First-principles data

* V_Si near the SiO₂/4H-SiC(11̄00) interface, 4H-SiC side of interface 2, 1.1 Å deep, C_3O_1 site: r²SCAN (remark: one site in one model; the defect moves or rebonds away from this site; includes a wider rearrangement of the stack; its rebonding leaves an atom further out short of a bond; a broken-symmetry spin state; the same calculation in HSE06 missed its lab check) 0/-2 trap level above the valence band edge of 4H-SiC 1.72 eV